rev-vdW-DF2 predicts that SiN(C(CH3)(NCH3))(CH3)* on Co(0001) has a d(N_ads–Co_surf), shortest of 2.03 angstrom, a d(Si_ads–Co_surf), shortest of 2.17 angstrom, a longest intra-adsorbate C-N bond length of 1.47 angstrom, an intra-adsorbate C–C bond length of 1.50 angstrom and an intra-adsorbate N–Si bond length of 1.76 angstrom.